Cd30SnSe16S16 [No. 8], point defect Ag_i by r2SCAN+rVV10 => V(host + one Ag atom) − V(host) 32.2 Å³, total magnetic moment of the cell with one extra Ag atom relative to the pristine cell 0.88 μB
ScZr3C4 [No. 221] by DFT-r2SCAN => bulk modulus B_0 214 GPa
Pb4Ti2Ta2O13 [No. 20], (010)-oriented surface by DFT-r2SCAN => E_surf 0.91 J/m^2
Ti2Ir3O10 [No. 65] by DFT-r2SCAN => crystallographic density D_x 8.73 g/cm³, E_hull (compound itself excluded from the hull) 27 meV/atom, cohesive energy E_c 5.82 eV atom⁻¹, density of states at the Fermi level 0.30 per eV per atom